Simulation summary

Cd4Al2AsPN8 (Pm) was studied in r2SCAN meta-GGA, where its mean electron mass equals 0.24 electron masses.
Within rMGGAC, Ba3BeN2O (P4/mmm) is found to have a mean electron mass of 0.53 electron masses.
K2PI5 (I4mm) was studied in mBEEF, where its mean electron mass equals 0.53 electron masses.
Pb3Cl3I2Br (R3) was studied in GLLB-SC, where its mean electron mass equals 0.49 electron masses.
cesium silver rhodium chloride (Cs2AgRhCl6) (Fm-3m) was studied in DFT (PBEsol), where its mean electron mass equals 0.41 electron masses.
rubidium yttrium thallium sulfide (RbY2TlS4) (P-6m2) was studied in r2SCAN meta-GGA, where its mean electron mass equals 0.85 electron masses.
Within DFT (PBEsol), rubidium cadmium zinc fluoride (Rb2CdZnF6) (Fm-3m) is found to have a mean electron mass of 0.42 electron masses.
NaPSe2 (R-3m) was studied in DFT-LDA, where its mean electron mass equals 0.15 electron masses.
KBeSb (P63/mmc) was studied in r2SCAN meta-GGA, where its mean electron mass equals 0.49 electron masses.
Within HISS, cesium rubidium technetium oxide (CsRb2TcO4) (I-4) is found to have a mean electron mass of 1.37 electron masses.
Be2Zn2STe3 (Pmm2) was studied in PBEsol+D3(BJ), where its mean electron mass equals 0.19 electron masses.
Within DFT (PBEsol), rubidium yttrium thallium telluride (RbY2TlTe4) (P-6m2) is found to have a mean electron mass of 0.50 electron masses.